Computed values

Formula  Space group  System  Theory  Lowest zone-centre optic mode frequency (negative when imaginary) [cm^-1]
CrH₂Sc  Pmmm  +2% uniaxial strain parallel to [001]  MACE-MPA-0 (machine-learned potential)  142.5
AsGa₄P₂Sb  R3m  cell parameters taken from In₄P₂AsSb  r2SCAN  46.96
In2PSb  P-4m2  -  PET-OMAD-S (machine-learned potential)  49.38
Ag₂CuNi₃  P3m1  -  EAM (force field)  21.48
NbSi₈W₃  P2/m  -  PET-OMAD-S (machine-learned potential)  135.6
Nb2TaRe  P2/m  -  PBEsol  136.4
FeSe  -  freestanding sheet, +2% uniaxial strain along the shortest lattice vector  MACE-MPA-0 (machine-learned potential)  105.3
2H-Se₂W  -  -  optB88-vdW  21.33
alpha-GeTe  R3m  at 6 GPa  r2SCAN  83.40
MgZnO2  Pmc21  +1.6% uniaxial strain along [100], other dimensions held  rigid-ion Morse (force field)  101.3
Al₄As₃P  Pmm2  +3% biaxial strain parallel to (001), zero out-of-plane strain  PBEsol  89.64
cubic Laves phase Ir₂Y  -  -1.5% biaxial strain parallel to (001), zero out-of-plane strain  PBEsol  52.69
HfS₄Zr  I4̄m2  -  PET-OMat-S (machine-learned potential)  45.18
BiRuY  F4̄3m  -  SevenNet-0 (machine-learned potential)  120.5
BiCu  P6₃/mmc  +3.6% uniaxial strain parallel to [11̄00]  PBEsol  55.89
FeLa₂O₆Ti  Fm3̄m  -  PET-OMat-S (machine-learned potential)  -217.0
CdHgSe₂  Pmn2₁  -  MACE-MPA-0+D3(BJ) (machine-learned potential)  12.96
zincblende BrCu  -  +3% biaxial strain parallel to (001), zero out-of-plane strain  GFN1-xTB (tight binding)  147.4
Ba₂O₆TiZr  P4/mmm  +0.5% equibiaxial strain in (100)  PBEsol  -294.9
As₂GaIn  R3m  cell parameters taken from InGaP₂  PBEsol  30.54
cubic perovskite NaO₃Ta  -  -1.5% uniaxial strain parallel to [001]  PBE  -92.97
Co₂TiW  P4/mmm  -  MACE-MPA-0 (machine-learned potential)  122.8
Al₈CuRh₂Ti  Cmmm  -  PET-OMAD-S (machine-learned potential)  -35.09
O₄SZn  F4̄3m  -  PBEsol  -122.1